1. AcAl3 (P63/mmc): r²SCAN, from the Fermi surface directionally averaged Drude plasma energy 3.46 eV
2. NaLiCdSiSe$_4$ (Pc, No. 7): r²SCAN+rVV10 net magnetic moment μ 0.00 μB/atom
3. MgZn8P2Se6 (Imm2): DD-RSH-CAM with spin-orbit coupling computed VBM–CBM gap 2.57 eV
4. GaAlSe$_3$ (100) surface (Pnma, No. 62): r²SCAN+rVV10 γ$_{surf}$ 0.28 J m⁻²
5. Cu$_3$WO$_6$ (Pa$\bar{3}$, No. 205): DFT-HSE06 computed VBM–CBM gap 3.50 eV
6. 4H-ZnSe: r²SCAN+rVV10 density ρ 5.34 g/cm³, energy above the lowest-energy combination of other phases -492 meV/atom, cohesion energy 3.02 eV per atom; vs expt.: ZnSe (phase not stated): density 5.28 g/cm³ (4 K); ZnSe (zincblende, F-43m): cohesive energy 2.7 eV per atom
7. Ti2PdSn (Fm-3m): DFT-PBEsol mean atomic volume 17.0 Å³/atom
8. Li$_2$WO$_4$ (P$\bar{1}$, No. 2): DFT-r2SCAN B$_0$ 52 GPa